DFT results

gaseous InMe(PH3), name: methyl(phosphine)indium
functional: B2GP-PLYP-D3(BJ)//ωB97X-D3(BJ)
remark: not checked against measurements
ionization energy without geometry relaxation: 7.10 eV
adiabatic ionization potential: 6.78 eV

gaseous CoHF, name: fluorohydridocobalt
functional: r²SCAN-D4//ωB97X-D3(BJ)
remark: not checked against measurements
ionization energy without geometry relaxation: 10.67 eV
adiabatic ionization potential: 10.15 eV
EA_v: 1.82 eV
adiabatic EA: 1.84 eV
negative-ion vertical detachment energy: 1.92 eV

gaseous SeHMe, name: hydrido(methyl)selenium
functional: ωB97M-V//ωB97X-D3(BJ)
ionization energy without geometry relaxation: 8.93 eV

gaseous FeOBr, name: bromooxoiron
functional: ωB97M-V//ωB97X-D3(BJ)
remark: not checked against measurements; spin-contaminated
ionization energy without geometry relaxation: 10.62 eV

gaseous BF(NH2)2, name: diaminofluoroborane
functional: ωB97M-V//ωB97X-D3(BJ)
ionization energy without geometry relaxation: 9.78 eV

gaseous InMe3(CO), name: carbonyltrimethylindium
functional: CCSD(T)//ωB97X-D3(BJ)
remark: not checked against measurements
ionization energy without geometry relaxation: 8.90 eV
adiabatic ionization potential: 7.92 eV
adiabatic EA: 0.35 eV
negative-ion vertical detachment energy: 1.20 eV

gaseous GeCl(OH)3, name: chlorotrihydroxygermane
functional: CCSD(T)//ωB97X-D3(BJ)
remark: not checked against measurements
ionization energy without geometry relaxation: 12.02 eV
adiabatic ionization potential: 11.18 eV
adiabatic EA: 0.73 eV
negative-ion vertical detachment energy: 3.17 eV

gaseous WI5, name: tungsten pentaiodide
functional: B2GP-PLYP-D3(BJ)//ωB97X-D3(BJ)
remark: not checked against measurements
ionization energy without geometry relaxation: 7.33 eV
adiabatic EA: 3.35 eV